DFT results

Crystal  Symmetry  Theory  Result  lab value
Y2PCl2  R-3m  r2SCAN+rVV10  ρ 3.77 g/cm³; decomposition energy ΔEd (compound minus competing phases) -57 meV per atom; cohesive energy (E_coh) 5.27 eV atom⁻¹; density of states at the Fermi level 0.24 per eV per atom  -
TlPt2S3  P-3m1  r2SCAN  ρ 8.56 g/cm³; decomposition energy ΔEd (compound minus competing phases) -38 meV per atom; cohesive energy (E_coh) 4.27 eV atom⁻¹  -
Sc8O11  P-1  r2SCAN  ρ 3.74 g/cm³; decomposition energy ΔEd (compound minus competing phases) 26 meV per atom; cohesive energy (E_coh) 7.04 eV atom⁻¹  -
Li2HgAl  P4/mmm  PBEsol  ρ 6.28 g/cm³; density of states at the Fermi level 0.29 per eV per atom  -
Li2PdPtH2  P4/mmm  vdW-DF-cx  ρ 8.96 g/cm³; decomposition energy ΔEd (compound minus competing phases) 32 meV per atom; density of states at the Fermi level 0.21 per eV per atom  -
Mg5HgIn3Al  P4mm  r2SCAN  ρ 5.34 g/cm³; decomposition energy ΔEd (compound minus competing phases) 36 meV per atom; cohesive energy (E_coh) 2.09 eV atom⁻¹; density of states at the Fermi level 0.33 per eV per atom  -
YIn7P8  F-43m  r2SCAN  ρ 4.47 g/cm³; cohesive energy (E_coh) 3.46 eV atom⁻¹  -
CsGaOBr2  Pnma  r2SCAN  ρ 3.66 g/cm³; decomposition energy ΔEd (compound minus competing phases) 126 meV per atom; cohesive energy (E_coh) 3.49 eV atom⁻¹  -
PbBi2Se4  Pnma  r2SCAN+rVV10  ρ 7.82 g/cm³; cohesive energy (E_coh) 3.21 eV atom⁻¹  -
CaAu2Ge2  P4/nmm  r2SCAN  ρ 9.34 g/cm³; decomposition energy ΔEd (compound minus competing phases) 47 meV per atom; cohesive energy (E_coh) 3.79 eV atom⁻¹; density of states at the Fermi level 0.32 per eV per atom  CaAu2Ge2 (ThCr2Si2 type, I4/mmm): density = 9.58 g/cm³ (X-ray density, X-ray diffraction)
K3Ta3O6(BO3)2  P-62m  r2SCAN  ρ 5.54 g/cm³; decomposition energy ΔEd (compound minus competing phases) -16 meV per atom; cohesive energy (E_coh) 6.51 eV atom⁻¹  density = 5.61 g/cm³ (single crystal, measured density)
Li3Al  Pm-3m  r2SCAN  ρ 1.14 g/cm³; decomposition energy ΔEd (compound minus competing phases) 97 meV per atom; cohesive energy (E_coh) 2.11 eV atom⁻¹; density of states at the Fermi level 0.33 per eV per atom  -
ThSiS  I4/mmm  r2SCAN+rVV10  ρ 7.44 g/cm³; cohesive energy (E_coh) 6.27 eV atom⁻¹; density of states at the Fermi level 0.16 per eV per atom  ThSiS (tetragonal, P4/nmm): density = 7.37 g/cm³ (powder, experimental density)
ScZrInN  P-3m1  r2SCAN  ρ 6.34 g/cm³; cohesive energy (E_coh) 5.50 eV atom⁻¹; density of states at the Fermi level 0.591 per eV per atom  -
AgPbBiF8  I-4  r2SCAN  ρ 6.53 g/cm³; decomposition energy ΔEd (compound minus competing phases) 70 meV per atom; cohesive energy (E_coh) 3.45 eV atom⁻¹  -
Pa2Pd3Ge4  P-1  r2SCAN  ρ 10.44 g/cm³; decomposition energy ΔEd (compound minus competing phases) 46 meV per atom; cohesive energy (E_coh) 5.07 eV atom⁻¹; density of states at the Fermi level 0.57 per eV per atom  -
PaPtIn  F-43m  r2SCAN  ρ 12.25 g/cm³; cohesive energy (E_coh) 5.59 eV atom⁻¹  -
Ag2HgI2Br2  C2  r2SCAN  ρ 5.61 g/cm³; decomposition energy ΔEd (compound minus competing phases) 17 meV per atom; cohesive energy (E_coh) 2.03 eV atom⁻¹  -
TaNb4Te4  I4/m  r2SCAN  ρ 8.24 g/cm³; decomposition energy ΔEd (compound minus competing phases) 24 meV per atom; cohesive energy (E_coh) 5.18 eV atom⁻¹; density of states at the Fermi level 0.30 per eV per atom  -
KTlCl2  P4/nmm  optB86b-vdW  ρ 4.12 g/cm³; decomposition energy ΔEd (compound minus competing phases) 7 meV per atom  -
Ni3Be2Zn  P4/mmm  r2SCAN  ρ 7.45 g/cm³; decomposition energy ΔEd (compound minus competing phases) 3 meV per atom; cohesive energy (E_coh) 4.23 eV atom⁻¹; density of states at the Fermi level 0.25 per eV per atom  -
DyAuIn  P-62m  r2SCAN  ρ 11.58 g/cm³; decomposition energy ΔEd (compound minus competing phases) -58 meV per atom; density of states at the Fermi level 0.37 per eV per atom  -
CsRbCu2Se2  P21/m  r2SCAN+rVV10  ρ 4.15 g/cm³; decomposition energy ΔEd (compound minus competing phases) 4 meV per atom; cohesive energy (E_coh) 3.35 eV atom⁻¹  -
Pb2BiF4  R3m  r2SCAN+rVV10  ρ 8.20 g/cm³; decomposition energy ΔEd (compound minus competing phases) 54 meV per atom; cohesive energy (E_coh) 3.90 eV atom⁻¹  -
KMgBr2Cl  Cmcm  r2SCAN+rVV10  ρ 3.30 g/cm³; decomposition energy ΔEd (compound minus competing phases) 13 meV per atom; cohesive energy (E_coh) 3.38 eV atom⁻¹  -
LiNbO3-type LiUO3  -  r2SCAN+U  ρ 7.59 g/cm³; decomposition energy ΔEd (compound minus competing phases) -34 meV per atom  -
LiH  P42/mnm  r2SCAN  ρ 0.64 g/cm³; decomposition energy ΔEd (compound minus competing phases) 39 meV per atom  LiH (rock-salt, Fm-3m): density = 0.8 g/cm³
LuHf5CoTe2  Amm2  r2SCAN+rVV10  ρ 12.37 g/cm³; decomposition energy ΔEd (compound minus competing phases) 77 meV per atom; cohesive energy (E_coh) 5.88 eV atom⁻¹; density of states at the Fermi level 0.54 per eV per atom  -
Cs2ZnTiSe4  I-4  r2SCAN+rVV10  ρ 4.38 g/cm³; decomposition energy ΔEd (compound minus competing phases) 98 meV per atom; cohesive energy (E_coh) 3.64 eV atom⁻¹  -
RbSnP  P63mc  r2SCAN+rVV10  ρ 4.21 g/cm³; decomposition energy ΔEd (compound minus competing phases) -42 meV per atom; cohesive energy (E_coh) 3.06 eV atom⁻¹  -
Sc(SCN)Cl2  P-1  r2SCAN+D4  ρ 2.08 g/cm³; decomposition energy ΔEd (compound minus competing phases) 133 meV per atom  -
KCdAs3O6  P3  r2SCAN  ρ 4.15 g/cm³; cohesive energy (E_coh) 3.86 eV atom⁻¹  -